First-principles data

Q: What does HSE06 give for V_O–2F complex near the interface of a-HfO$_{2}$ on a-In$_{2}$O$_{3}$ (2.4 Å into the amorphous In2O3 from interface 1) (remark: one site in one model; a lower structure may be missing; not checked against measurements)?
A: The interstitial-F binding energy (positive if bound) relative to 2 separate F_i 5.8 Å into amorphous In$_{2}$O$_{3}$, Fermi energy at the a-In$_{2}$O$_{3}$ VBM is 1.54 eV and the E$_{bind}$ (>0 if bound) with respect to 2 separate F_i at 5.8 Å inside a-In$_{2}$O$_{3}$, E$_{F}$ at the a-In$_{2}$O$_{3}$ mid-gap is 1.54 eV.